Computed values

compound & space group & case & method & remark & result \\
\hline
Co(CO)$_4$_ad on the CoSi(100) facet terminated by both Co and Si and already bearing N(CH$_3$)$_2$ at a surface density of 2.6 nm⁻² & - & lateral cell area: 1.17 nm² & r2SCAN+rVV10//rev-vdW-DF2 & the same calculation in rev-vdW-DF2 missed its lab check on clean surfaces; the energy of spin polarization is rev-vdW-DF2's; an adsorbed state may be short-lived; it may split as it lands; the slab's lower magnetic state isn't used & energy of adsorption (negative = exothermic) -2.86 eV \\
α-quartz SiO2 & P3221 & C on Si's site next to interstitial H, net spin 0 μB at charge +1 and 1 μB at charge 0, in a metastable form at charge 0 & DD-r2SCAN & one charge is never the lowest (negative U); one vibration describes it poorly; such barriers missed their lab check, and real ones can be far lower & Marcus barrier for hole capture in charge state 0 1.64 eV \\
C1 W2 & #162 & vacancy-mediated Zr diffusion, substituting for W, as a complex with a vacant W site & RPBE on r2SCAN geometries & the same calculation in r2SCAN missed its lab check & Q at fixed vacancy concentration 2.99 eV \\
Al1 In1 P2 & #115 & interstitial Cl (Cl$_{\mathrm{i}}$) & HSE06 & - & shortest Cl–P bond length, q = +1 2.17 Å; shortest Cl–Al bond length, q = 0 2.14 Å; shortest Cl–Al bond length, q = -1 2.33 Å \\